Relaxed structures from a DFT study of interstitial C at the Lomer edge dislocation in Ge (Fd-3m)

They can include metastable forms and reference structures, such as a clean host or a free molecule. Learned potentials proposed many of the starting structures, and made any amorphous part.

The defect in the dipole's cell (CGe560, charge -1, net moment 1 μB), relaxed in r2SCAN:
561
Lattice="19.962 -20.1924 -2.0262 19.9653 20.1924 1.9898 0 0 16.0607" pbc="T T T"
Ge 30.607 -5.146 -0.215
Ge 20.045 -18.024 -0.018
Ge 22.149 -16.584 -0.02
Ge 18.185 -16.515 -0.011
Ge 20.491 -12.255 -0.018
Ge 24.49 -12.279 -0.018
Ge 16.587 -12.194 -0.016
Ge 12.658 -12.067 -0.014
Ge 26.557 -10.869 -0.013
Ge 18.56 -10.778 -0.017
Ge 22.501 -10.81 -0.02
Ge 10.643 -10.746 -0.012
Ge 14.662 -10.747 -0.015
Ge 8.644 -6.758 -0.011
Ge 12.643 -6.757 -0.015
Ge 16.522 -6.593 -0.017
Ge 20.4 -6.477 -0.022
Ge 28.484 -6.462 -0.013
Ge 32.733 -6.462 -0.016
Ge 24.439 -6.44 -0.03
Ge 10.643 -5.463 -0.012
Ge 6.779 -5.252 -0.01
Ge 14.508 -5.252 -0.014
Ge 18.359 -5.044 -0.019
Ge 22.343 -5.022 -0.025
Ge 26.417 -4.952 -0.037
Ge 34.799 -4.951 -0.046
Ge 9.398 -1.302 -0.011
Ge 11.89 -1.302 -0.012
Ge 5.635 -0.813 -0.005
Ge 15.652 -0.811 -0.017
Ge 1.607 -0.734 -0.004
Ge 19.681 -0.733 -0.02
Ge 23.715 -0.675 -0.022
Ge 37.503 -0.673 -0.037
Ge 27.692 -0.432 -0.025
Ge 33.525 -0.43 -0.032
Ge 30.61 -3.091 1.434
Ge 28.212 -1.921 1.895
Ge 33.006 -1.92 1.888
Ge 19.672 -19.435 1.987
Ge 22.328 -15.153 1.99
Ge 18.362 -15.107 1.996
Ge 20.399 -13.679 1.991
Ge 24.417 -13.74 1.991
Ge 16.517 -13.565 1.992
Ge 10.644 -9.409 1.994
Ge 14.664 -9.405 1.991
Ge 18.562 -9.382 1.99
Ge 22.506 -9.353 1.984
Ge 26.553 -9.371 2
Ge 30.608 -9.359 1.991
Ge 8.629 -8.088 1.996
Ge 12.657 -8.087 1.993
Ge 16.59 -7.963 1.991
Ge 20.492 -7.905 1.987
Ge 24.508 -7.907 1.984
Ge 28.559 -7.878 2.031
Ge 10.644 -4.162 1.996
Ge 6.868 -3.891 1.998
Ge 14.421 -3.891 1.994
Ge 18.175 -3.627 1.988
Ge 22.159 -3.587 1.983
Ge 26.279 -3.487 1.972
Ge 34.939 -3.487 1.965
Ge 8.871 -2.588 1.996
Ge 12.417 -2.59 1.995
Ge 5.188 -2.209 2.001
Ge 16.1 -2.208 1.991
Ge 20.052 -2.143 1.986
Ge 24.078 -2.102 1.979
Ge 37.138 -2.101 1.963
Ge 8.272 1.976 2.002
Ge 13.016 1.976 1.995
Ge 4.102 2.12 2.005
Ge 17.187 2.12 1.991
Ge 21.207 2.168 1.988
Ge 25.129 2.266 2.003
Ge 36.087 2.268 1.992
Ge 28.84 2.632 1.973
Ge 32.375 2.63 1.972
Ge 10.643 3.241 2
Ge 6.299 3.499 2.003
Ge 14.988 3.499 1.996
Ge 19.102 3.609 1.991
Ge 23.065 3.677 1.994
Ge 26.831 3.928 1.979
Ge 34.383 3.928 1.975
Ge 30.608 4.208 1.98
Ge 8.616 7.815 2.005
Ge 12.675 7.815 2.002
Ge 16.762 7.913 1.999
Ge 20.762 7.937 1.989
Ge 24.665 7.998 1.982
Ge 28.595 8.124 1.98
Ge 10.645 9.314 2.009
Ge 14.694 9.324 2.007
Ge 18.75 9.382 1.993
Ge 22.692 9.416 1.984
Ge 26.589 9.444 1.981
Ge 24.731 13.6 1.981
Ge 20.852 13.715 1.987
Ge 16.813 13.752 1.986
Ge 22.893 15.148 1.984
Ge 18.909 15.17 1.985
Ge 30.609 -4.677 3.788
Ge 20.038 -18.029 3.996
Ge 22.143 -16.587 3.995
Ge 18.167 -16.535 3.994
Ge 24.493 -12.274 4
Ge 16.587 -12.191 3.998
Ge 20.496 -12.249 3.995
Ge 12.659 -12.062 3.999
Ge 26.559 -10.859 4.007
Ge 18.562 -10.776 3.997
Ge 22.505 -10.803 3.994
Ge 10.643 -10.743 4.002
Ge 14.664 -10.743 3.998
Ge 8.644 -6.758 4.004
Ge 12.643 -6.757 4.001
Ge 16.522 -6.593 3.999
Ge 20.4 -6.476 3.994
Ge 24.44 -6.434 3.989
Ge 28.599 -6.284 3.985
Ge 32.619 -6.285 3.982
Ge 10.643 -5.463 4.003
Ge 6.779 -5.252 4.005
Ge 14.508 -5.252 4.001
Ge 18.359 -5.044 3.996
Ge 22.343 -5.021 3.992
Ge 26.423 -4.952 3.984
Ge 34.792 -4.952 3.976
Ge 9.398 -1.301 4.004
Ge 11.891 -1.302 4.004
Ge 5.63 -0.813 4.01
Ge 15.657 -0.812 3.999
Ge 1.595 -0.736 4.011
Ge 19.693 -0.736 3.996
Ge 23.739 -0.686 3.99
Ge 37.479 -0.684 3.975
Ge 27.85 -0.556 3.962
Ge 33.368 -0.556 3.956
Ge 7.86 0.562 4.009
Ge 13.427 0.562 4.002
Ge 3.753 0.702 4.012
Ge 17.534 0.703 3.998
Ge 21.579 0.757 3.993
Ge 25.611 0.837 3.984
Ge 35.607 0.838 3.972
Ge 29.362 1.33 3.975
Ge 31.854 1.33 3.974
Ge 10.645 4.774 4.01
Ge 6.431 4.959 4.012
Ge 14.858 4.959 4.005
Ge 18.924 5.04 4.001
Ge 22.89 5.085 4
Ge 26.747 5.287 3.987
Ge 34.469 5.286 3.983
Ge 30.609 5.502 3.989
Ge 8.59 6.303 4.014
Ge 12.698 6.303 4.012
Ge 16.833 6.452 4.008
Ge 20.853 6.514 4
Ge 24.734 6.628 3.99
Ge 28.609 6.796 3.989
Ge 32.607 6.797 3.985
Ge 14.701 10.82 4.022
Ge 18.746 10.84 3.997
Ge 22.69 10.812 3.991
Ge 26.588 10.786 3.987
Ge 24.663 12.23 3.988
Ge 16.743 12.286 4
Ge 20.759 12.288 3.994
Ge 19.094 16.606 3.993
Ge 23.078 16.565 3.993
Ge 21.201 18.049 3.992
Ge 12.694 12.313 4.055
Ge 19.67 -19.437 6.003
Ge 22.327 -15.152 6.002
Ge 18.362 -15.106 5.994
Ge 20.399 -13.677 5.998
Ge 24.416 -13.739 6.003
Ge 16.517 -13.563 6.003
Ge 10.644 -9.408 6.009
Ge 14.665 -9.405 6.006
Ge 18.563 -9.381 6.005
Ge 22.508 -9.35 6.001
Ge 26.578 -9.334 6.003
Ge 30.608 -9.326 5.999
Ge 8.628 -8.088 6.012
Ge 12.657 -8.087 6.008
Ge 16.59 -7.963 6.006
Ge 20.494 -7.904 6.003
Ge 24.51 -7.903 5.999
Ge 28.588 -7.808 5.995
Ge 10.643 -4.163 6.011
Ge 6.867 -3.891 6.013
Ge 14.422 -3.891 6.009
Ge 18.178 -3.627 6.004
Ge 22.166 -3.586 6
Ge 26.289 -3.484 5.992
Ge 34.928 -3.484 5.985
Ge 30.608 -3.269 5.969
Ge 8.871 -2.589 6.012
Ge 12.417 -2.591 6.011
Ge 5.186 -2.21 6.017
Ge 16.102 -2.209 6.006
Ge 20.057 -2.144 6.004
Ge 24.086 -2.103 6
Ge 37.129 -2.102 5.984
Ge 28.262 -1.959 5.991
Ge 32.953 -1.96 5.985
Ge 8.271 1.976 6.017
Ge 13.018 1.976 6.011
Ge 4.098 2.118 6.021
Ge 17.191 2.119 6.006
Ge 21.214 2.163 6.002
Ge 25.16 2.232 5.994
Ge 36.056 2.233 5.983
Ge 28.836 2.613 5.988
Ge 32.381 2.611 5.988
Ge 10.643 3.239 6.016
Ge 6.297 3.498 6.018
Ge 14.99 3.498 6.012
Ge 19.108 3.606 6.007
Ge 23.084 3.657 5.999
Ge 26.835 3.921 5.992
Ge 34.38 3.921 5.988
Ge 30.608 4.188 5.988
Ge 8.618 7.823 6.023
Ge 12.673 7.823 6.02
Ge 16.76 7.917 6.018
Ge 20.756 7.945 6.001
Ge 24.664 8.001 5.996
Ge 28.593 8.129 5.992
Ge 10.645 9.327 6.027
Ge 14.693 9.332 6.029
Ge 18.746 9.389 6.006
Ge 22.69 9.417 5.998
Ge 26.587 9.448 5.995
Ge 24.731 13.6 5.996
Ge 20.852 13.716 6.002
Ge 16.814 13.758 6.006
Ge 22.892 15.148 6
Ge 18.909 15.172 6.002
Ge 20.041 -18.026 8.008
Ge 22.145 -16.587 8.007
Ge 18.184 -16.515 7.998
Ge 20.494 -12.251 8.008
Ge 24.497 -12.269 8.007
Ge 16.587 -12.193 8.012
Ge 12.658 -12.067 8.011
Ge 18.561 -10.777 8.012
Ge 22.504 -10.804 8.007
Ge 26.564 -10.848 8.004
Ge 10.643 -10.746 8.015
Ge 14.663 -10.747 8.012
Ge 8.644 -6.759 8.02
Ge 12.643 -6.757 8.016
Ge 16.523 -6.593 8.014
Ge 20.401 -6.476 8.01
Ge 24.439 -6.436 8.008
Ge 28.568 -6.3 8.018
Ge 32.649 -6.301 8.016
Ge 10.643 -5.463 8.019
Ge 6.779 -5.252 8.021
Ge 14.508 -5.253 8.016
Ge 18.36 -5.044 8.012
Ge 22.343 -5.02 8.01
Ge 26.413 -4.94 8.011
Ge 34.802 -4.941 8.003
Ge 9.398 -1.302 8.019
Ge 11.89 -1.303 8.019
Ge 5.63 -0.814 8.025
Ge 15.657 -0.813 8.014
Ge 1.595 -0.736 8.027
Ge 19.693 -0.736 8.012
Ge 23.739 -0.685 8.009
Ge 37.478 -0.684 7.994
Ge 27.843 -0.548 8.009
Ge 33.374 -0.548 8.001
Ge 7.86 0.56 8.024
Ge 13.427 0.56 8.017
Ge 3.753 0.7 8.027
Ge 17.534 0.702 8.013
Ge 21.58 0.756 8.009
Ge 25.608 0.84 8.006
Ge 35.608 0.841 7.994
Ge 29.362 1.332 8.002
Ge 31.853 1.332 8.001
Ge 10.645 4.775 8.024
Ge 6.431 4.96 8.026
Ge 14.858 4.96 8.019
Ge 18.926 5.039 8.014
Ge 22.889 5.087 7.997
Ge 26.747 5.287 7.998
Ge 34.47 5.287 7.993
Ge 30.609 5.503 7.987
Ge 8.59 6.305 8.027
Ge 12.698 6.305 8.024
Ge 16.835 6.451 8.021
Ge 20.852 6.516 8.005
Ge 24.734 6.629 8.001
Ge 28.609 6.796 7.996
Ge 32.608 6.797 7.992
Ge 18.744 10.841 8.014
Ge 22.689 10.812 8.006
Ge 26.588 10.786 8.003
Ge 14.676 10.858 8.024
Ge 24.662 12.23 8.004
Ge 16.741 12.289 8.015
Ge 20.757 12.289 8.009
Ge 12.664 12.384 8.017
Ge 19.087 16.607 8.011
Ge 23.075 16.565 8.008
Ge 21.195 18.048 8.008
Ge 30.608 -4.746 8.082
Ge 19.682 -19.432 10.018
Ge 22.328 -15.153 10.013
Ge 18.363 -15.105 10.012
Ge 20.398 -13.678 10.013
Ge 24.416 -13.742 10.009
Ge 16.518 -13.563 10.02
Ge 10.643 -9.411 10.024
Ge 14.664 -9.408 10.021
Ge 18.563 -9.383 10.02
Ge 22.506 -9.353 10.016
Ge 26.565 -9.35 10.013
Ge 30.608 -9.343 10.013
Ge 8.629 -8.09 10.027
Ge 12.657 -8.089 10.023
Ge 16.589 -7.965 10.021
Ge 20.493 -7.905 10.019
Ge 24.508 -7.903 10.018
Ge 28.576 -7.839 10.013
Ge 10.643 -4.163 10.027
Ge 6.867 -3.892 10.028
Ge 14.422 -3.892 10.024
Ge 18.176 -3.628 10.02
Ge 22.162 -3.586 10.019
Ge 26.28 -3.484 10.025
Ge 34.937 -3.484 10.018
Ge 8.871 -2.589 10.027
Ge 12.417 -2.591 10.026
Ge 5.187 -2.21 10.033
Ge 16.1 -2.209 10.022
Ge 20.053 -2.143 10.02
Ge 24.079 -2.099 10.023
Ge 37.136 -2.099 10.006
Ge 28.237 -1.943 10.046
Ge 32.978 -1.944 10.039
Ge 8.272 1.975 10.031
Ge 13.017 1.974 10.024
Ge 4.101 2.119 10.034
Ge 17.188 2.12 10.019
Ge 21.211 2.165 10.015
Ge 25.13 2.266 9.989
Ge 36.085 2.265 9.978
Ge 28.839 2.634 10.004
Ge 32.377 2.633 10.002
Ge 10.643 3.238 10.028
Ge 6.298 3.497 10.031
Ge 14.989 3.497 10.024
Ge 19.106 3.604 10.02
Ge 23.067 3.677 10.002
Ge 26.83 3.928 10.005
Ge 34.385 3.929 10
Ge 30.608 4.21 9.996
Ge 8.619 7.828 10.031
Ge 12.671 7.828 10.028
Ge 16.755 7.923 10.023
Ge 20.759 7.941 10.014
Ge 24.664 7.999 10.009
Ge 28.595 8.124 10.005
Ge 10.644 9.336 10.028
Ge 14.686 9.345 10.024
Ge 18.747 9.387 10.02
Ge 22.69 9.417 10.012
Ge 26.589 9.444 10.009
Ge 24.731 13.6 10.012
Ge 20.851 13.716 10.018
Ge 16.815 13.756 10.025
Ge 22.892 15.148 10.016
Ge 18.908 15.173 10.02
Ge 30.609 -3.251 10.209
Ge 20.047 -18.022 12.025
Ge 22.149 -16.584 12.023
Ge 18.186 -16.513 12.021
Ge 20.491 -12.255 12.024
Ge 24.489 -12.281 12.015
Ge 16.587 -12.194 12.028
Ge 12.658 -12.068 12.029
Ge 26.555 -10.872 12.009
Ge 18.56 -10.778 12.027
Ge 22.5 -10.81 12.021
Ge 10.643 -10.747 12.032
Ge 14.662 -10.747 12.029
Ge 8.645 -6.76 12.035
Ge 12.642 -6.759 12.031
Ge 16.521 -6.594 12.03
Ge 20.399 -6.477 12.026
Ge 24.438 -6.436 12.03
Ge 28.531 -6.37 12.047
Ge 32.684 -6.37 12.044
Ge 10.643 -5.464 12.034
Ge 6.78 -5.253 12.036
Ge 14.507 -5.253 12.031
Ge 18.358 -5.045 12.028
Ge 22.341 -5.02 12.028
Ge 26.415 -4.944 12.04
Ge 34.8 -4.944 12.032
Ge 9.398 -1.302 12.034
Ge 11.89 -1.303 12.034
Ge 5.633 -0.813 12.04
Ge 15.654 -0.812 12.029
Ge 1.602 -0.734 12.041
Ge 19.686 -0.733 12.026
Ge 23.725 -0.675 12.026
Ge 37.492 -0.673 12.009
Ge 27.75 -0.456 11.985
Ge 33.467 -0.456 11.977
Ge 7.862 0.561 12.038
Ge 13.425 0.561 12.032
Ge 3.758 0.702 12.042
Ge 17.529 0.704 12.027
Ge 21.57 0.759 12.025
Ge 25.556 0.893 11.994
Ge 35.661 0.894 11.984
Ge 29.359 1.345 12.009
Ge 31.858 1.345 12.008
Ge 10.644 4.773 12.034
Ge 6.432 4.959 12.037
Ge 14.857 4.959 12.03
Ge 18.924 5.039 12.024
Ge 22.889 5.087 12.015
Ge 26.746 5.288 12.014
Ge 34.47 5.288 12.01
Ge 30.609 5.504 12.008
Ge 8.591 6.303 12.034
Ge 12.697 6.303 12.031
Ge 16.834 6.45 12.025
Ge 20.853 6.514 12.021
Ge 24.732 6.629 12.017
Ge 28.609 6.796 12.013
Ge 32.608 6.798 12.009
Ge 14.688 10.842 12.034
Ge 18.746 10.839 12.03
Ge 22.689 10.811 12.021
Ge 26.589 10.783 12.017
Ge 24.663 12.228 12.019
Ge 16.743 12.288 12.034
Ge 20.758 12.288 12.025
Ge 12.675 12.353 12.037
Ge 19.092 16.606 12.029
Ge 23.077 16.564 12.024
Ge 21.198 18.049 12.025
Ge 30.607 -4.913 12.279
Ge 19.688 -19.431 14.033
Ge 22.329 -15.152 14.032
Ge 18.362 -15.107 14.035
Ge 20.398 -13.679 14.033
Ge 24.418 -13.739 14.03
Ge 16.518 -13.563 14.036
Ge 10.644 -9.411 14.04
Ge 14.663 -9.409 14.037
Ge 18.56 -9.384 14.036
Ge 22.499 -9.36 14.03
Ge 26.537 -9.396 14.024
Ge 30.608 -9.374 14.029
Ge 8.629 -8.089 14.043
Ge 12.657 -8.088 14.039
Ge 16.588 -7.965 14.037
Ge 20.489 -7.907 14.034
Ge 24.501 -7.918 14.03
Ge 28.542 -7.916 14.021
Ge 10.644 -4.162 14.041
Ge 6.867 -3.891 14.043
Ge 14.422 -3.891 14.039
Ge 18.176 -3.626 14.034
Ge 22.162 -3.578 14.031
Ge 26.306 -3.444 14.031
Ge 34.912 -3.442 14.023
Ge 8.871 -2.589 14.042
Ge 12.417 -2.591 14.041
Ge 5.188 -2.209 14.047
Ge 16.1 -2.208 14.037
Ge 20.051 -2.141 14.034
Ge 24.083 -2.096 14.035
Ge 37.133 -2.094 14.018
Ge 28.15 -1.755 14.021
Ge 33.065 -1.755 14.013
Ge 8.273 1.976 14.046
Ge 13.016 1.976 14.039
Ge 4.103 2.121 14.049
Ge 17.186 2.121 14.034
Ge 21.206 2.17 14.031
Ge 25.128 2.27 14.017
Ge 36.089 2.273 14.006
Ge 28.842 2.631 14.023
Ge 32.374 2.629 14.022
Ge 10.643 3.24 14.043
Ge 6.3 3.499 14.046
Ge 14.987 3.499 14.039
Ge 19.101 3.61 14.034
Ge 23.065 3.678 14.026
Ge 26.832 3.928 14.022
Ge 34.382 3.928 14.018
Ge 30.608 4.209 14.018
Ge 8.617 7.815 14.043
Ge 12.674 7.815 14.04
Ge 16.764 7.911 14.032
Ge 20.761 7.938 14.031
Ge 24.664 7.999 14.026
Ge 28.595 8.124 14.023
Ge 10.644 9.316 14.04
Ge 14.696 9.32 14.03
Ge 18.751 9.382 14.035
Ge 22.691 9.416 14.028
Ge 26.589 9.444 14.025
Ge 24.732 13.598 14.027
Ge 20.852 13.715 14.035
Ge 16.816 13.756 14.047
Ge 22.893 15.147 14.031
Ge 18.91 15.173 14.038
C 30.607 -4.246 14.114
Ge 30.61 -2.389 14.73
Ge 13.424 0.563 16.047
Ge 17.527 0.705 16.043
Ge 21.563 0.761 16.039
Ge 25.529 0.908 16.047
Ge 35.687 0.91 16.035
Ge 29.352 1.333 16.03
Ge 31.863 1.332 16.029
Ge 14.858 4.958 16.048
Ge 18.923 5.041 16.043
Ge 22.891 5.085 16.039
Ge 26.745 5.288 16.031
Ge 34.472 5.287 16.027
Ge 30.609 5.503 16.029
Ge 16.832 6.453 16.047
Ge 20.854 6.513 16.041
Ge 24.733 6.63 16.034
Ge 28.609 6.795 16.032
Ge 32.608 6.797 16.028
Ge 14.716 10.797 16.044
Ge 18.754 10.832 16.044
Ge 22.692 10.809 16.036
Ge 26.59 10.782 16.034
Ge 24.665 12.228 16.035
Ge 12.71 12.277 16.044
Ge 16.75 12.274 16.046
Ge 20.761 12.285 16.04
Ge 19.091 16.614 16.043
Ge 23.077 16.566 16.039
Ge 21.2 18.051 16.038
Ge 7.863 0.562 16.054
Ge 3.76 0.703 16.057
Ge 10.645 4.773 16.052
Ge 6.432 4.959 16.055
Ge 8.59 6.303 16.054
Ge 12.698 6.302 16.052
